Calculated properties

When Cr3Rh4 (I4/mmm) (+3% (001) biaxial strain) is calculated with PET-OMat-S (machine-learned potential), the energy relative to the unstrained cell is 20.69 meV/atom and the mean in-plane stress, positive in tension is 7.413 GPa. We ran PBEsol on La3Ni2Sn7 (Cmmm) (-0.8% uniaxial strain along [010]) (remark: doubtful) and found that its energy relative to the unstrained cell is 0.620 meV/atom. We ran PBEsol on La2Mo2C3 (C2/m) (-1.5% (100) biaxial strain) and found that its energy relative to the unstrained cell is 4.322 meV/atom and its mean in-plane stress, positive in tension is -2.825 GPa. We ran r²SCAN+rVV10 on Hf2Ni2AlAs (I-42d) (uniaxially strained by +1% along [001]) and found that its energy relative to the unstrained cell is 1.081 meV/atom and its uniaxial stress, positive in tension is 2.078 GPa. When Cr3Ni (Pm-3n) (-1% (001) biaxial strain) is calculated with PET-OMat-S (machine-learned potential), the energy relative to the unstrained cell is 3.152 meV/atom and the mean in-plane stress, positive in tension is -4.499 GPa. When Zn8SeTe7 (Pmm2) ([100], [001] shear strain component = +3.6%) is calculated with PET-OMat-S (machine-learned potential), the energy relative to the unstrained cell is 3.373 meV/atom and the shear stress is 1.054 GPa. When TaMo3 (Immm) (uniaxially strained by -1% along [001]) is calculated with EAM (force field), the energy relative to the unstrained cell is 1.406 meV/atom and the uniaxial stress, positive in tension is -2.787 GPa. We ran MACE-MPA-0 (machine-learned potential) on PtNi2In4 (R-3m) (uniaxially strained by +1.5% along [0001]) and found that its energy relative to the unstrained cell is 0.695 meV/atom and its uniaxial stress, positive in tension is 0.746 GPa. We ran MACE-MPA-0 (machine-learned potential) on AlBSb2 (R3m) (+2.25% biaxial strain in the (10-10) plane) and found that its energy relative to the unstrained cell is 7.984 meV/atom and its mean in-plane stress, positive in tension is 2.376 GPa. When wurtzite GaAs (P63mc) (+1.8% shear strain between [0001] and [1-100]) is calculated with PET-OMAD-S (machine-learned potential), the energy relative to the unstrained cell is 0.721 meV/atom and the shear stress is 0.559 GPa. We ran r2SCAN on Mg2PN3 (Cmc21) (uniaxially strained by +2.4% along [010]) and found that its energy relative to the unstrained cell is 4.151 meV/atom and its uniaxial stress, positive in tension is 5.346 GPa. We ran PBEsol on stannite Cu2HgSnS4 (uniaxially strained by -3% along [100]) and found that its energy relative to the unstrained cell is 2.395 meV/atom and its uniaxial stress, positive in tension is -1.138 GPa. We ran GFN1-xTB (tight binding) on AlGa4NP4 (P1) (-2.4% (001) biaxial strain) and found that its energy relative to the unstrained cell is 9.793 meV/atom and its mean in-plane stress, positive in tension is -3.329 GPa. We ran PET-OMat-S (machine-learned potential) on Ta3W3Mo2 (Immm) (uniaxially strained by +1.2% along [001]) and found that its energy relative to the unstrained cell is 1.643 meV/atom and its uniaxial stress, positive in tension is 2.641 GPa. We ran PET-OMAD-S (machine-learned potential) on Cu3SbSe4 (I-42m) (-1.5% (110) biaxial strain) and found that its energy relative to the unstrained cell is 2.768 meV/atom and its mean in-plane stress, positive in tension is -1.386 GPa. When Cu2ZnSi2 (C2/m) (+2% biaxial strain in the (001) plane) is calculated with PBEsol (remark: doubtful), the energy relative to the unstrained cell is 4.266 meV/atom. We ran r2SCAN on Mg2SnS4 (I-42m) (+3.6% biaxial strain in the (100) plane) and found that its energy relative to the unstrained cell is 7.385 meV/atom and its mean in-plane stress, positive in tension is 1.272 GPa. When Fe3Co (Immm) (+3% (010) biaxial strain) is calculated with MACE-MPA-0 (machine-learned potential), the energy relative to the unstrained cell is 24.70 meV/atom and the mean in-plane stress, positive in tension is 10.46 GPa. When Mg6Si2NF (Fm-3m) (-0.8% (111) biaxial strain) is calculated with LDA, the energy relative to the unstrained cell is 1.049 meV/atom and the mean in-plane stress, positive in tension is -1.328 GPa. When Sc3GaAl4N8 (Cm) (-1% biaxial strain in the (010) plane) is calculated with r2SCAN, the energy relative to the unstrained cell is 2.284 meV/atom and the mean in-plane stress, positive in tension is -2.899 GPa. When SiO2 (P212121) (+1% biaxial strain in the (001) plane) is calculated with non-SCC DFTB (tight binding), the energy relative to the unstrained cell is 0.368 meV/atom and the mean in-plane stress, positive in tension is 0.442 GPa. We ran MACE-MPA-0 (machine-learned potential) on Rb2Al2PbSn (P4mm) ([110], [001] shear strain component = +2.25%) and found that its energy relative to the unstrained cell is 0.495 meV/atom and its shear stress is 0.208 GPa. We ran r²SCAN+D3(BJ) on C2H6Cd (P21/c) ([010], [100] shear strain component = +6.75%) and found that its energy relative to the unstrained cell is 0.759 meV/atom and its shear stress is 0.364 GPa. We ran PET-OMat-S (machine-learned potential) on CuCr4AlSe8 (F-43m) (uniaxially strained by +2% along [110]) and found that its energy relative to the unstrained cell is 2.281 meV/atom and its uniaxial stress, positive in tension is 1.773 GPa. We ran PET-MAD-S 1.6+D3(BJ) (machine-learned potential) on Ba2WO5 (Pnma) (+0.75% shear strain between [001] and [100]) and found that its energy relative to the unstrained cell is 0.135 meV/atom and its shear stress is 0.387 GPa. We ran EAM (force field) on TaTiW4 (C2/m) (+1.6% uniaxial strain along [010]) and found that its energy relative to the unstrained cell is 3.445 meV/atom and its uniaxial stress, positive in tension is 4.161 GPa. When VS2H (R3m) (+3% uniaxial strain along [1-100]) is calculated with CHGNet 0.3.0+D3(BJ) (machine-learned potential) (remark: doubtful: it relaxed to a cell whose proportions differ from the given one's by over 8%), the energy relative to the unstrained cell is 3.931 meV/atom and the uniaxial stress, positive in tension is 3.604 GPa. When Zr2CrAg (P4/mmm) (+2% biaxial strain in the (001) plane, other dimensions held) is calculated with SevenNet-l3i5 (machine-learned potential), the energy relative to the unstrained cell is 12.10 meV/atom and the mean in-plane stress, positive in tension is 4.900 GPa. When Ti3Ru2Cu (P4/mmm) (uniaxially strained by +2.4% along [001]) is calculated with PET-MAD-S 1.6 (machine-learned potential), the energy relative to the unstrained cell is 3.316 meV/atom and the uniaxial stress, positive in tension is 3.033 GPa. We ran MACE-MPA-0 (machine-learned potential) on rutile VO2 (P42/mnm) (uniaxially strained by -1.5% along [110]) and found that its energy relative to the unstrained cell is 2.178 meV/atom and its uniaxial stress, positive in tension is -4.550 GPa. We ran SevenNet-0 (machine-learned potential) on rock-salt ScSe (Fm-3m) (-3% biaxial strain in the (111) plane) and found that its energy relative to the unstrained cell is 8.129 meV/atom and its mean in-plane stress, positive in tension is -2.226 GPa. We ran PET-OMat-S+D3(BJ) (machine-learned potential) on BeHgZn2Se4 (R3m) (uniaxially strained by +2% along [0001]) and found that its energy relative to the unstrained cell is 2.866 meV/atom and its uniaxial stress, positive in tension is 2.028 GPa.